Computed values

Compound  Symmetry  System  Method  Remark  Isotropic hyperfine parameter a for zirconium-91 [MHz]
monoclinic zirconium dioxide  P21/c  germanium dopant on a zirconium site (Ge_{Zr}), charge -1, spin 1/2, about C1 symmetry, nucleus: Zr with 7 O at 2.04 to 2.28 Å, 3.65 Å from the atom with the most spin  DFT-HSE06  this charge is never the stable one; the isotropic part is numerically unsure by about 3 MHz; the isotropic part lacks core polarization  -7.00